First-principles data

Task: estimate the PW6B95-D3(BJ)//ωB97X-D3(BJ) result for the gas-phase protolysis MoO2(acac)2 + HI → MoO2(acac)I + Hacac (Hacac: acetylacetone (enol), acac: acetylacetonate) (remark: the same calculation in ωB97M-V missed its lab check on transition metals' reaction enthalpies).
Answer: reaction enthalpy at 298 K 12.6 kJ/mol

Task: estimate the r2SCAN-D4//ωB97X-D3(BJ) result for the ligand redistribution PtHCl(CO)2(g) + SiH4(g) → PtH2(CO)2(g) + SiH3Cl(g) (remark: not checked against measurements).
Answer: reaction enthalpy at 298 K -42.0 kJ/mol